Simulation summary

LuZnPSe [#156] was studied in r²SCAN, where its density equals 6.67 g/cm³, its energy above competing phases equals 37 meV/atom and its cohesive energy equals 4.21 eV/atom.

Within r²SCAN, calcium selenate [#88] is found to have a net moment of 0.0 μB/atom.

Within r²SCAN, Mn3In2TeO12 [#5] is found to have a density of 6.07 g/cm³, an energy above competing phases of 6 meV/atom and a cohesive energy of 4.61 eV/atom.

Cs6PI3 [#167] was studied in HSE, where its calculated band gap equals 0.8 eV.

Within r2SCAN+rVV10, LaWO3N [#1] is found to have a density of 7.53 g/cm³ and a cohesive energy of 6.92 eV/atom.

Within r2SCAN+rVV10, RbFeTe2 [#15] is found to have a largest atomic moment of 3.33 μB, a magnetisation of 0.00 T and a lead of parallel spins over the best other order of -366 meV per magnetic atom.

LiMnRe3O12 [#146] was studied in r2SCAN+U, where its net moment equals 0.0 μB/atom.

RbNbBr8 [#119] was studied in HSEsol, where its energy of formation equals -0.9 eV/atom.